Computed values

With PBE+D3(BJ), we obtain for an Al2NP(11-20) slab in R-3m (7.8 Å thick layer) a density of states within about 0.2 eV of the Fermi level of 0.261 states/eV per atom.
Calculations on a Mn3Ir(0001) slab in P63/mmc (8.0 Å thick layer) with LDA (remark: doubtful) yield a density of states within about 0.2 eV of the Fermi level of 1.214 states/eV per atom.
Calculations on a face-centered tetragonal In(1 1 0) slab (14.6 Å thick layer) with r²SCAN yield a density of states within about 0.2 eV of the Fermi level of 0.371 states/eV per atom.
Calculations on RhPt in R-3m with PBEsol yield a density of states within about 0.2 eV of the Fermi level of 1.662 states/eV per atom and a mean Fermi velocity of 4.324 10⁵ m/s.
With PBE+D3(BJ), we obtain for a sheet of CuSnO2 in P4mm (3 monolayers) (remark: doubtful) a density of states within about 0.2 eV of the Fermi level of 0.383 states/eV per atom.
With PBE+D3(BJ), we obtain for a sheet of Sc4COCl4 in P2/m (1-layer slab) a density of states within about 0.2 eV of the Fermi level of 0.310 states/eV per atom.
With PBEsol, we obtain for a B1 YAs(0 0 1) slab (11.7 Å thick layer) a density of states within about 0.2 eV of the Fermi level of 0.105 states/eV per atom.
With PBE, we obtain for a (001) film of CrO2 (≈7 Å thick, O → S substitution at the outermost O sites) a density of states within about 0.2 eV of the Fermi level of 0.334 states/eV per atom, a spin polarisation near the Fermi level of 98.30 % and a largest spin moment on one atom of 2.960 μB.